Calculated properties

NiPd (P-6m2) by r2SCAN => magnetic moment per atom 0.59 μB/atom
rhombohedral indium aluminum oxide InAlO3 (R3m, no. 160) by HSE06 => computed energy gap 3.89 eV